Calculated properties

Formula & Symmetry & experimental value & Method & Formation enthalpy [eV/atom] \\
\hline
LaFeCrO6 & P312 & - & r2SCAN & -2.30 \\
Sr3NiO4 & Pm-3m & - & r2SCAN & -2.27 \\
β-manganese selenide & - & MnSe (Fm-3m): formation enthalpy -154.9 kJ/mol & r2SCAN & -0.94 \\
LaCoMnO6 & P312 & - & r2SCAN+U & -1.98 \\
Be4Co3S7 & I-4m2 & - & r2SCAN & -0.89 \\
MoMnP & Pnma & - & r2SCAN & -0.50 \\
MnCo4SiB2 & I4/mcm & - & r2SCAN & -0.28 \\
LaMnAsO & Cmcm & - & r2SCAN+rVV10 & -1.85 \\